First-principles data

## amorphous HfO₂ surface with an OH density of 6.7 nm⁻², HfCl4 adsorbed on a full inhibitor layer of butyl(dimethylamino)dimethylsilane (bound by SiMe2(nBu)(NMe2) + H* → SiC6H15* + C2H7N; 2.5 per nm²), slab cell with a surface area of 1.19 nm²
optB88-vdW//r2SCAN+rVV10 results
remark: not checked against measurements; one patch of a glass that a learned potential made
molecular adsorption energy, E(surface + molecule) − E(surface) − E(molecule): -0.70 eV